First-principles data

Task: estimate the DFT (r2SCAN) result for ordered Hf₀.₂₅Zr₀.₅Ti₀.₂₅N (Pmmm, #47).
Answer: density of states within about 0.2 eV of the Fermi level 0.345 states/eV per atom

Q: What does WC give for W₂N (P6₃/mmc, #194) (+1.6% biaxial strain in the (0001) plane) (remark: without LO-TO splitting)?
A: The highest zone-center phonon is 556 cm-1.

Task: estimate the DFT (r2SCAN) result for In5AlAs6 (Pmm2).
Answer: lattice constant a 4.267 Å, lattice constant b 12.82 Å, lattice constant c 6.022 Å, density 5.297 g/cm³ and mean distance to the nearest neighbour 2.579 Å

Q: What does DFT (PBEsol) give for GaPdYLa (Amm2, #38)?
A: The volume is 24.1 Å³/atom.

Q: What does DFT (r2SCAN) give for VRbI₆ (C2/m, #12) (remark: doubtful: it relaxed to a cell whose proportions differ from the given one's by over 8%)?
A: The density of states within about 0.2 eV of the Fermi level is 0.422 states/eV per atom, the spin polarisation near the Fermi level is 30.53 % and the largest spin moment on one atom is 2.290 μB.

Task: estimate the vdW-DF2 result for hexagonal close-packed Al (-0.8% uniaxial strain along [0001]).
Answer: calculated band gap 0.00 eV
Experimentally, unstrained Al (phase not stated) has a band gap of 0 eV (a metal, no gap).

Task: estimate the hybrid DFT (HSE06) result for In3AlP2As2 (Amm2) (+1.5% uniaxial strain along [001]) (remark: without LO-TO splitting).
Answer: highest zone-center phonon 364 cm-1

Task: estimate the r²SCAN+rVV10 result for V₆GeSn₅ (P3m1, #156) (remark: doubtful: it includes the strain energy of another functional's geometry).
Answer: formation energy 0.66 eV/atom